Calculated properties

* AgCrS2 (R3m), +2% isotropic strain within the (0001) plane: LDA (VWN) net spin moment 0.75 μB per atom
* Cs2FeGaS4 (C2), -1.5% isotropic strain within the (001) plane: DFT (LDA) net spin moment 0.00 μB per atom
* CsMn2P2 (I4/mmm): DFT-PBE net spin moment 0.70 μB per atom
* AgFeC2O6 (R-3), -2% uniaxial strain along [0001]: PBE0 (remark: not the ground state) net spin moment 0.50 μB per atom
* LaScNiO4 (I4mm), pressure: 6 GPa: revTPSS net spin moment 0.06 μB per atom
* CdCl2-type CoCl2 (R-3m): DFT (LDA) net spin moment 1.00 μB per atom
* L12 MnNi3 (Pm-3m): DFT (LDA) net spin moment 0.97 μB per atom; vs measured: saturation moment per atom 1.02 μB (Cu3Au type (L1_2))
* MnFePBr, two-dimensional structure: DFT-PBEsol net spin moment 0.92 μB per atom
* Ni2PBr (R3m), cell parameters taken from Cu2PBr: DFT-PBE net spin moment 0.19 μB per atom
* LiMnS2 (C2/m): hybrid DFT (HSE06) (remark: not the ground state) net spin moment 0.00 μB per atom
* L10 MnPd: RPBE (remark: not the ground state) net spin moment 2.24 μB per atom
* PbV2SnO6 (Fm-3m): DFT-PBE net spin moment 0.07 μB per atom
* La2Mn2O7 (Cmc21): PBE+U net spin moment 0.55 μB per atom
* L12 Ni3Ga, cell parameters taken from Ni3Si: DFT-PBEsol net spin moment 0.15 μB per atom; vs measured: Ni3Ga (Pm-3m): saturation moment per atom 0.122 μB (doped with 1 at.% Fe; printed per Fe atom, magnetization)
* NaMnZr2F11 (C2/m): PBE+U net spin moment 0.33 μB per atom
* MnSe (Cmc21), uniaxial ε_[010] = +2%, ε⊥ = 0: DFT-PBEsol net spin moment 0.00 μB per atom